DFT results

At the transition-state theory on r2SCAN+rVV10 level, one H2 molecule in GeO2 glass (at one cell's bottleneck, in a ring of 9 Ge and 9 O atoms, centred 2 Å from the nearest atom of the undisturbed glass, closest contact H to O 2.09 Å) (remark: not checked against measurements; a learned potential made the glass; uncertain by an order of magnitude or more; a real film may be far more permeable) shows a log10 permeability coefficient (mol m⁻¹ s⁻¹ Pa⁻¹) for that cell at 25 °C, dilute gas of -24.0, a log10 permeability coefficient (mol m⁻¹ s⁻¹ Pa⁻¹) for that cell at 200 °C, dilute gas of -20.0 and a log10 permeability coefficient (mol m⁻¹ s⁻¹ Pa⁻¹) for that cell at 400 °C, dilute gas of -18.0.
According to r2SCAN+rVV10, the removal of one surface atom as AlF3(g) on initially pristine α-Al2O3(1-102) with HF adsorbed at 6.6 nm⁻² (1.22 nm^2 surface supercell) (remark: not checked against measurements; an upper bound) has a minimum removal energy over the sites sampled, any ligands coming from the surface of 5.12 eV.
According to RPBE//r2SCAN+rVV10, the reaction Si(SiH3)4(g) → Si(SiH3)3* + SiH3* (dissociative adsorption; the two halves go to facing atoms of two dimer rows) at whichever two nearby dimer atoms give the lowest path (bare Ge and bare Ge) on clean Ge(001)-(2×1) (periodic surface cell, 2.56 nm²) (remark: r2SCAN+rVV10 missed its lab check on barriers) has an Ea from the adsorbed state of 0.59 eV, an ETS relative to separated reactants of 1.39 eV, a reverse barrier of 1.66 eV and an effective energy barrier (largest climb from any state to any later state on the path) of 1.39 eV.
At the HSE06 level, Au_Si-Mn_i in Si (charge -1, spin 5/2, about C3v symmetry, nucleus: Au with 4 Si at 2.33 to 2.43 Å and 1 Mn at 2.52 Å, part of the defect, 2.52 Å from the atom with the most spin) (remark: transition-metal guests' couplings missed their lab check; sensitive to the k-mesh) shows an A_iso(¹⁹⁷Au) of -0.25 MHz and a gold-197 anisotropic hf parameter b (A∥ = a + 2b) of -0.76 MHz.
According to harmonic transition-state theory on RPBE//rev-vdW-DF2, the reaction HCHO* → HCO* + H* on Ru(0001) precovered with 3.1 Me-amd per nm² (1.59 nm² cell, Me-amd: N,N'-dimethylacetamidinate) (remark: an adsorbed state may be short-lived) has a log10 of the reverse reaction rate per site in s⁻¹ at unit coverages and 300 °C of 11.5.
At the r2SCAN+rVV10 level, the reaction Si-O + HBr → Si-Br + H-O of one molecule with one Si-O bond in Hf2Si2O5N2 glass (at one 1.6 Å bond picked for a low transition state and for a low product, with the attacked Si bonded to 3 O and 1 N, and the leaving O to 1 Si and 1 Hf at an angle of 137° to the bond) (remark: not checked against measurements; a learned potential made the glass; other bonds change too; the search is unsure in glasses with a metal) shows an energy of the molecular precursor state relative to the gas-phase molecule plus the empty glass of 0.41 eV.
According to PBEsol, a 4-atom Ni cluster on bare wurtzite ZnO(10-10) (lowest form found, unreacted with the surface) (remark: the same calculation in r2SCAN+rVV10 missed its lab check; the flat form isn't level) has a formation energy per atom with respect to bulk metal of 1.74 eV, a binding energy per atom relative to free atoms (positive = bound) of 3.72 eV and a fragmentation energy, N → 2 + 2 atoms, both fragments adsorbed of 1.48 eV.
At the r2SCAN ΔSCF on r2SCAN+rVV10 geometries level, a C atom (bonded to 2 H, C and Al; C-C 1.54 Å, C-Al 1.96 Å) of intact adsorbed AlEt3 on amorphous HfO2 with 6.7 F per nm² (coverage 0.84 per nm²) (remark: not checked against measurements; one small patch, and a learned potential made the glass; the surface is metastable, as it has a lower form) shows a ΔBE(C 1s) vs. C bonded to 2 H, C and Al in AlEt3(g) of -0.89 eV, a ΔEIS(C 1s) relative to C bonded to 2 H, C and Al in gaseous AlEt3 of 0.18 eV and a final-state (screening) contribution to the C 1s core-level shift relative to C bonded to 2 H, C and Al in gaseous AlEt3 of -1.07 eV.
At the PBEsol on HSE06 geometries level, Mn_Ga-V_N in GaN (charge +2, spin 3/2, about Cs symmetry, nucleus: Ga with 4 N at 1.94 to 1.98 Å, 3.27 Å from the atom with the most spin) (remark: may be spin-contaminated; the isotropic part lacks core polarization) shows an A_iso(⁶⁹Ga) of 27.6 MHz and a Ga-69 dipolar hyperfine constant A_dip (A∥ = A_iso + 2A_dip) of 1.77 MHz.
According to r²SCAN, Ge on In's site next to Si on In's site in bixbyite In2O3 in Ia-3 (charge +2, C1 symmetry, local vibrational mode: the 5th highest of 5 found about its light atoms, mostly of atoms other than the defect's Si) has a fraction of the mode's kinetic energy on a nearby O atom (largest contribution among 3 such atoms) of 0.26, a fraction of the mode's kinetic energy on a nearby O atom (2nd largest contribution among 3 such atoms) of 0.26, a kinetic energy distribution (KED) fraction for the more strongly contributing of 2 O atoms located 1.70 Å from the defect Si of 0.13, a fraction of the mode's kinetic energy on an O atom 1.70 Å from the defect's Si (smaller fraction of 2 such atoms) of 0.10, a modal KE fraction (nearby O, 3rd highest value of 3) of 0.07 and a kinetic energy distribution (KED) fraction for the Si atom in the defect of 0.07.
At the r2SCAN+rVV10 on r2SCAN geometries level, an extra Li atom in amorphous GeS2 (Fermi level at mid-gap) (remark: not checked against measurements; a learned potential made the glass; the cell was lower at charge 0, which isn't counted; the guest binds to a flaw of the glass in some cells) shows a charge state with the lowest formation energy of 1 e.
At the optB88-vdW//rev-vdW-DF2 level, the I-covered (5.2 atoms/nm²), Ni/Si-terminated NiSi(111) surface with one H adatom added (cell cross-section 1.16 nm^2) (remark: the same calculation in rev-vdW-DF2 missed its lab check on clean surfaces) shows an energy of formation from H2(g) of -0.11 eV and a shift in adsorption energy vs. the clean surface (positive if weaker) of 0.50 eV.
At the PW6B95-D3(BJ)//ωB97X-D3(BJ) level, the insertion reaction HfF4 + SiHCl → Hf(SiHClF)F3 in the gas phase (remark: the same calculation in ωB97M-V missed its lab check on transition metals' reaction enthalpies; an atom bridges the metal and another atom in the product) shows a ΔH of reaction at 298 K of -103.2 kJ mol⁻¹.
According to r²SCAN, BAs (F-43m) with Mg on 6.25% of the B sites (2.3×10²¹ cm⁻³) (periodic array of neutral dopants, at the undoped r2SCAN lattice, no spin-orbit coupling) (remark: the same calculation in HSE06 missed its lab check) has a calculated Δ(EC − EV) of the pristine host with the same density p of jellium-compensated holes of 0.038 eV, a hole optical mass in the jellium-doped pure host at equal carrier density of 0.381 m₀ and an unscreened plasma energy of the pristine host with as many holes and a uniform compensating background charge of 2.87 eV.
At the HSE06 (relaxed in HSE06) level, H interstitial in amorphous In-Al-O (In:Al = 2:1) (remark: a learned potential made the glass; probably too shallow; leaves out levels buried in the valence band) shows a site-to-site standard deviation of the filled Kohn-Sham H level, q = -1 of 0.19 eV.
According to RPBE//r2SCAN+rVV10, initially bare m-WO3(001) at an oxygen replacement density of 0.9 nm⁻², with 2 Cl taking the place of each O (1.08 nm^2 surface supercell) has a vacuum-level shift ΔE_vac from the unmodified surface, with the slab-interior potential as reference of 0.30 eV.
At the PBEsol ΔSCF on HSE06 geometries level, an In atom (bonded to 5 O at 1.96 to 2.47 Å; 5.2 Å from the defect's centre; 0.3 Å into the amorphous SiO2 from the interface) at an O vacancy with added N (charge +5; 0.9 Å into the amorphous InGaZnO4 from the interface) in a stack of amorphous InGaZnO4 with an amorphous SiO2 overlayer (remark: atoms' shifts narrowly missed their lab check; one small model of the interface; includes a wider rearrangement of the stack; an unsure alignment; atoms move off their sites) shows a ΔBE (In 3d, same atom, with defect minus without) of 1.18 eV, an initial-state In 3d binding energy shift relative to the same atom in the defect-free structure of 1.26 eV and a final-state component of the In 3d CLS vs. the same atom in the defect-free cell of -0.08 eV.
At the r2SCAN ΔSCF on HSE06 geometries level, a Zr atom (bonded to 6 O at 2.07 to 2.33 Å; 2.1 Å from the defect's centre; 4.0 Å into the orthorhombic Hf0.5Zr0.5O2 from the interface) at an O vacancy (charge 0; 4.5 Å into the orthorhombic Hf0.5Zr0.5O2 from the interface) in a stack of orthorhombic-phase (100) Hf0.5Zr0.5O2 on top of a-SiO2 (remark: atoms' shifts narrowly missed their lab check; one small model of the interface; the alloy is an ordered stand-in) shows a Zr 3d core-level shift vs. the average line in pristine orthorhombic Hf0.5Zr0.5O2 of -0.99 eV.
According to ωB97X-D3(BJ), the reactant adduct in the vapor-phase protolysis step In(CH3O)(CH3)2 + CH3OH → In(CH3O)2(CH3) + CH4 (calculated as a singlet) has a relative entropy at 298 K and 1 bar (vs. separated reactants) of -157.3 J/(mol K), a length of the additional O-H bond between the two reactants of 1.74 angstrom, a MBO of the extra O–H bond between the two reactants of 0.12 and a sum of Hirshfeld charges on the atoms of the first reactant of -0.08 e.
At the r2SCAN ΔSCF on HSE06 geometries level, an N atom (bonded to 1 H at 1.03 Å, 2 Si at 1.90 to 1.91 Å and 1 Ga at 2.12 Å; 4.0 Å from the defect's centre; 1.4 Å into the amorphous Si3N4 from the interface at the metal face (0001) of Al0.25Ga0.75N) at a Ga dangling bond (backed by three N) (charge +1; 1.1 Å into the Al0.25Ga0.75N from the interface at the metal face (0001) of Al0.25Ga0.75N) in a stack of Si3N4 on polar Al0.25Ga0.75N surfaces (remark: atoms' shifts narrowly missed their lab check; one small model of the interface; includes this model's interface dipole) shows a N 1s CLS vs. the mean BE in the defect-free Al0.25Ga0.75N interior of 2.15 eV.
At the DD-PBE0 on HSE06 geometries level, N_O-Ti_Zr in monoclinic O2Zr (charge +2, spin 1/2, on the O site with 3 Zr at a mean 2.09 Å, about C1 symmetry, nucleus: Zr with 7 O at 2.02 to 2.29 Å, 3.07 Å from the atom with the most spin) shows an atomic spin population (Voronoi partitioning) of 0.012 electrons.
According to PBEsol on r2SCAN geometries, dissolved Li in Pd2Si in P-62m (rich limits set by the pure elements or spontaneous vacancies, ignoring other compounds) (remark: the same calculation in r2SCAN missed its lab check; this route is in doubt) has a Q (V_Pd mechanism, equilibrium, Pd-rich, from the most stable site) of 4.35 eV and an activation energy for Pd-vacancy-mediated diffusion at equilibrium under Si-rich conditions, referenced to the most stable site of 1.99 eV.
According to ωB97X-D3(BJ), the reactant adduct in the vapor-phase protolysis step Mo(NH2)3Cl2 + NH3 → Mo(NH2)4Cl + HCl (calculated as a doublet) has a H-Cl bond distance (bond that forms during the reaction) of 2.68 angstrom and a MBO of the H–Cl bond that forms in the reaction of 0.00.
At the r2SCAN ΔSCF level, Mg on B's site next to N on B's site in h-BN in P63/mmc (at the measured lattice, charge -1, atom: N with 2 B at 1.38 to 1.39 Å and 1 Mg at 1.91 Å, 1.6 Å from the defect) (remark: such values missed their lab check) shows a binding-energy shift of the N 1s photoemission peak from its position in the defect-free material of -3.24 eV, an initial-state contribution to the N 1s core-level shift relative to the perfect crystal of -3.17 eV and a screening contribution to the N 1s binding-energy shift with respect to the pristine crystal of -0.07 eV.